{"compound": "HfP2O7", "space_group": "P212121", "method": "DFT (r2SCAN)", "optical permittivity ε_opt": 2.68, "wavenumber of the lowest optical phonon at the Γ point [cm^-1]": 25, "highest phonon frequency at Γ with the non-analytical term correction [cm^-1]": 1292}
{"compound": "VFeO4", "space_group": "Cmcm", "method": "HSE06, on the structure from r2SCAN+U", "optical permittivity ε_opt": 4.74}
{"compound": "Nb2CaO6", "space_group": "P-3", "method": "r2SCAN+U", "optical permittivity ε_opt": 4.16, "wavenumber of the lowest optical phonon at the Γ point [cm^-1]": 129, "highest phonon frequency at Γ with the non-analytical term correction [cm^-1]": 799, "birefringence Δn at zero frequency": 2.24, "lowest polar phonon frequency [cm^-1]": 187}
{"compound": "Al2CaO4", "space_group": "P21/m", "method": "DFT (r2SCAN)", "optical permittivity ε_opt": 3.00, "wavenumber of the lowest optical phonon at the Γ point [cm^-1]": 153, "highest phonon frequency at Γ with the non-analytical term correction [cm^-1]": 848}
{"compound": "Sr2HfZrSe2S4", "space_group": "P21/c", "method": "r2SCANh", "optical permittivity ε_opt": 7.58, "wavenumber of the lowest optical phonon at the Γ point [cm^-1]": 30, "highest phonon frequency at Γ with the non-analytical term correction [cm^-1]": 396}
{"compound": "NbTiDyCaO4N2", "space_group": "Pc", "method": "DFT (r2SCAN)", "optical permittivity ε_opt": 7.13, "wavenumber of the lowest optical phonon at the Γ point [cm^-1]": -22, "highest phonon frequency at Γ with the non-analytical term correction [cm^-1]": 927}
{"compound": "InTlSe2", "space_group": "Fd-3m", "method": "DFT (r2SCAN)", "optical permittivity ε_opt": 14.28, "minimum optical vibrational frequency [cm^-1]": 37, "highest phonon frequency at Γ with the non-analytical term correction [cm^-1]": 176, "largest principal refractive index": 3.78, "average Born effective charge of In [e]": 4.83}
{"compound": "AlLaN2", "space_group": "I-42d", "method": "DFT (r2SCAN)", "optical permittivity ε_opt": 6.80, "wavenumber of the lowest optical phonon at the Γ point [cm^-1]": 139, "highest phonon frequency at Γ with the non-analytical term correction [cm^-1]": 765}
{"compound": "MoO3", "space_group": "P212121", "method": "hybrid DFT (HSE06)", "optical permittivity ε_opt": 4.91, "wavenumber of the lowest optical phonon at the Γ point [cm^-1]": 70, "highest phonon frequency at Γ with the non-analytical term correction [cm^-1]": 1027, "lab value": "MoO3 (Pnma): electronic permittivity 5.31"}
{"compound": "Si11As6H6F4", "space_group": "P3", "method": "DFT (r2SCAN)", "optical permittivity ε_opt": 5.84, "wavenumber of the lowest optical phonon at the Γ point [cm^-1]": 14, "highest phonon frequency at Γ with the non-analytical term correction [cm^-1]": 2225, "inverse effective dielectric constant (1/ε∞ − 1/ε_0)": 0.0261}
{"compound": "Sc3Ge2SbTe8", "space_group": "Cm", "method": "DFT (r2SCAN)", "optical permittivity ε_opt": 16.78}
{"compound": "AuAgICl", "space_group": "Cc", "method": "HSEsol", "optical permittivity ε_opt": 4.08, "wavenumber of the lowest optical phonon at the Γ point [cm^-1]": 16, "highest phonon frequency at Γ with the non-analytical term correction [cm^-1]": 315}